Computed values

iridium (111) surface with adsorbed AlCl, surface cell area 1.03 nm²; RPBE//rev-vdW-DF2 (remark: not checked against measurements; at best metastable in rev-vdW-DF2); average adsorption energy per adsorbate at a coverage of 12.6 nm⁻² (negative if bound) -1.97 eV
amorphous phase of In-Ga-Zn-O with 1:1:4 cation stoichiometry, O atom (neighbours Ga at 1.84 Å (which has 4 O), Zn at 1.94 Å (4 O), Zn at 2.00 Å (4 O), In at 2.41 Å (5 O)), quenched structure 3, no defects, broadening of 1 eV, energy axis shifted so the ZnO peak matches experiment; r2SCAN with half a core hole (remark: not checked against measurements; a learned potential made the glass); X-ray absorption cross-section σ at O K-edge peak 1 of 2 1.21 Mb; peak absorption cross section at the oxygen K edge (2nd peak out of 2) 0.52 Mb
polar orthorhombic (Pca21) Hf0.5Zr0.5O2 with Al on 6.25% of the cation sites, Ge on 3.12% of the cation sites and compensating vacancies on 1.56% of the O sites, stress-free, one quasi-random Zr15Hf14Al2GeO63 cell, single domain, axis 1 the long one and 3 along the polarization as counted from fluorite; HSE06 (remark: not checked against measurements; the polar phase is strongly distorted; uncertain, as one strain is very soft); piezoelectric modulus d33 -1.8 pm/V; piezoelectric modulus d31 -7.6 pm/V; piezoelectric modulus d32 -1.7 pm/V; piezoelectric modulus d15 -9.4 pm/V; piezoelectric modulus d24 11.1 pm/V
an isolated pair of neutral Mo and In atoms, lowest electronic state found, head-on collision, by centre-of-mass energy; scalar-relativistic LDA (remark: not checked against measurements); r_min at 1 eV 2.072 angstrom; r_min at 3 eV 1.951 angstrom; r_min at 10 eV 1.729 angstrom; r_min at 30 eV 1.487 angstrom; r_min at 100 eV 1.193 angstrom; r_min at 300 eV 0.935 angstrom